DFT results

r²SCAN run on Sr3CoN3 [P63/m] finished: E_form = -0.70 eV atom⁻¹
r²SCAN run on full-Heusler Co2MnAs, (111) surface finished: work function Φ = 4.64 eV
r2SCAN+rVV10 run on VAg3S4 [Pmn21] finished: total magnetic moment per atom = 0.00 μ_B/atom
r2SCAN+rVV10 run on SrGeOSe2 [P212121], (001) surface finished: E_surf = 0.29 J/m²
r2SCAN+rVV10 run on (H3O)Cd(HCl)Cl2F [C2/m] finished: E_form = -1.22 eV atom⁻¹
r2SCAN+rVV10 run on InRbTe2 [C2/c], (110) surface finished: E_surf = 0.32 J/m²
r2SCAN+rVV10 run on Bi2La3Se [P-3m1], (10-12) surface finished: E_surf = 0.65 J/m²
the study of doping limits (r2SCAN+rVV10, against HSE06's band edges) run on In2SrAs2 [P63/mmc] finished: p-type doping limit relative to the valence band maximum = -1.14 eV, n-type doping limit below the CBM = -0.54 eV
r²SCAN run on ZnInPO8S [I-4m2] finished: modulus of rigidity = 47 GPa, E-modulus = 127 GPa
r²SCAN run on WCr2Lu2O12 [Fddd] finished: bulk modulus K = 77 GPa
r²SCAN run on V2O5 [Pnma] finished: modulus of rigidity = 30 GPa, E-modulus = 71 GPa
r²SCAN run on InGaP2 [I-42d] finished: E_form = -0.42 eV atom⁻¹
r²SCAN run on CeGe7O16 [P1], (011) surface finished: E_surf = 0.68 J/m²
r²SCAN run on Al9Co10Mn [P21/m] finished: E_form = -0.49 eV atom⁻¹
r²SCAN run on MgSeO4 [Cmcm] finished: volume per atom = 12.1 Å³/atom
r²SCAN run on SrO [P-3m1], (11-222) surface finished: molecular CH4 adsorption energy (DFT, r2SCAN) = -0.20 eV
HSE06 run on Ba2GeTe4 [P21/m] finished: computed E_gap = 1.10 eV
r²SCAN run on Na8Mg2In4SnGeTeSe4S11 [P1] finished: modulus of rigidity = 30 GPa, E-modulus = 73 GPa
r²SCAN run on W18O53(O2) [P-1] finished: total magnetic moment per atom = 0.00 μ_B/atom
r²SCAN run on Cu2TiO3 [P63/mmc], (10-10) surface finished: E_surf = 0.30 J/m²
r²SCAN run on WHfN2 [P63/mmc], (10-13) surface finished: work function Φ = 3.40 eV
r²SCAN run on AgCu4Th [F-43m] finished: modulus of rigidity = 45 GPa, E-modulus = 121 GPa
r²SCAN run on corundum-type Mg4Ta2O9 [P-3c1] finished: E_form = -3.11 eV atom⁻¹
r²SCAN run on In3Sc4LaBa2O2 [I4/mmm] finished: density ρ = 5.31 g/cc, energy relative to competing phases = 91 meV atom⁻¹, cohesive energy E_c = 4.43 eV atom⁻¹, density of states at the Fermi level = 0.13 per eV per atom